Simulation summary

Crystal & Symmetry & Case & observed & Method & Remark & Result \\
\hline
vanadium nitride (V$_2$N) & R$\bar{3}$m, rhombohedral & - & V2N (P-31m): formation enthalpy = -264.5 kJ/mol, or -0.9138 eV/atom (298 K) & r2SCAN meta-GGA & - & E$_f$ -0.96 eV atom⁻¹ \\
cesium indium copper oxide (Cs$_2$InCuO$_2$) & C2/m, monoclinic & lattice fixed to that of Cs$_2$AgCuO$_2$ & - & MACE-MPA-0 (machine-learned potential) & - & shear modulus (VRH average) 6.37 GPa; modulus of elasticity (Hill average) 17.41 GPa; Poisson's ratio (Hill) 0.366; isotropic aggregate V$_P$ 2.574 km s⁻¹; v$_t$ (polycrystal) 1.183 km s⁻¹; Debye temperature from elastic constants 129.2 K \\
intermetallic Ti$_2$CdPb & Pmmm, orthorhombic & under biaxial strain of -1.5% in the (001) plane & - & DFT (PBE) & - & cell volume per atom 19.5 Å^3/atom \\
hcp Cd & - & - & a = 2.979, c = 5.619 Å (hexagonal), density = 8.642 g/cm³ (hcp, 298 K, X-ray) & DFT (PBEsol) & - & lattice constant a 2.941 Å; lattice parameter c 5.638 Å; ρ 8.842 g/cm3; mean nearest-neighbour distance 2.941 Å; shortest Cd–X distance (X in the first shell) 2.941 Å; distance from cadmium to the furthest atom in its first coordination sphere 3.291 Å \\
SnPbTeSe & P1 & - & - & DFT (PBE) & - & E$_f$ -0.41 eV atom⁻¹ \\
MgZnW2O8 & P2 & +1% biaxial strain in the (001) plane & - & DFT (PBEsol) & doubtful & hole effective mass (harmonic mean over directions) 2.304 m0 \\
scandium titanium gallium oxide (ScTiGa$_2$O$_6$) & R3, rhombohedral & lattice fixed to that of ScAlGa$_2$O$_6$ & - & DFT (PBEsol) & - & net spin moment 0.10 μ_B/atom \\
intermetallic FePtCo$_6$ & P4/mmm, tetragonal & - & - & EAM (force field) & - & C44 99.40 GPa \\